Simulation summary

Within PBEsol on HSE06 geometries, a complex of substitutional antimony and substitutional platinum in diamond cubic Si (space group Fd-3m) (charge 0, spin 1/2, about Cs symmetry, nucleus: Pt with 3 Si at 2.30 to 2.33 Å and 1 Sb at 2.55 Å, part of the defect and with the most spin) (remark: transition-metal guests' couplings missed their lab check; the orbital term is left out, and may be large) is found to have an axial ¹⁹⁵Pt hyperfine coupling b (A∥ = a + 2b) of 212 MHz.
Platinum incorporated on the aluminum sublattice in alpha-Al<sub>2</sub>O<sub>3</sub> (charge 0, spin 1/2, about C1 symmetry, nucleus: Pt with 6 O at 2.00 to 2.19 Å, part of the defect and with the most spin) was studied in DD-PBE0 on HSE06 geometries (remark: transition-metal guests' couplings missed their lab check; the orbital term is left out, and may be large), where its axial ¹⁹⁵Pt hyperfine coupling b (A∥ = a + 2b) equals 267 MHz.
Within PBEsol on HSE06 geometries, Pt on Si's site in 3C-SiC (space group F-43m) (3C polytype, charge -1, spin 3/2, about Td symmetry, nucleus: Pt with 4 C at 2.07 Å, part of the defect and with the most spin) (remark: transition-metal guests' couplings missed their lab check; the orbital term is left out, and may be large) is found to have an axial ¹⁹⁵Pt hyperfine coupling b (A∥ = a + 2b) of 0.00 MHz.